Compound  Space group  Case  Theory  Frequency below which heat is carried (50%) [cm-1]  Frequency below which heat is carried (90%) [cm-1]
RhSbP  #14  evaluated at temperature T = 300 K  r²SCAN  66  125
AgFeF5  #15  evaluated at temperature T = 300 K  r²SCAN+U  74  341
ZnGeAsP  #160  evaluated at temperature T = 600 K  r²SCAN  55  107
Janus SnSeS  -  evaluated at temperature T = 600 K  r²SCAN+rVV10  47  107
SrHgO2  R-3m  at 300 K  r²SCAN  38  117
CrTeS  #156  evaluated at temperature T = 600 K  r²SCAN+rVV10  43  82
TlV3O8  #11  evaluated at temperature T = 300 K  r²SCAN  115  478
La2YScO6  P21/c  at 600 K  r²SCAN  50  225
Y2Se2S  #71  evaluated at temperature T = 300 K  r²SCAN+rVV10  57  132
MgSb2O4  P42/mbc  at 300 K  r²SCAN  41  283
Bi2CuPtO6  #14  evaluated at temperature T = 600 K  r²SCAN  42  140
MnHfBr6  #163  evaluated at temperature T = 300 K  r²SCAN+U+rVV10  26  53
SnIrSe  #14  evaluated at temperature T = 300 K  r²SCAN  52  108
Ba6Y2W3O18  #166  evaluated at temperature T = 300 K  r²SCAN  57  288
Ni4B3  C2/c  at 600 K  r²SCAN  83  202
OsGa3  P42/mnm  at 300 K  r²SCAN  50  115